{"compound": "hexagonal cobalt", "space_group": "#194", "system": "step edge parallel to [0001] between (10-10) terraces, unreconstructed, terrace ending in a close pair of planes, one layer high, from the vicinal (3-1-20) surface with terraces 6.1 Å wide, lowest-energy edge termination in PBEsol, whose least coordinated atom is Co with 7 neighbours", "method": "LDA on rescaled PBEsol geometries", "remark": "such dipoles came out smaller than the few measured ones", "step-edge dipole p_step per unit cell along the step (positive if the work function drops) [D]": 0.182}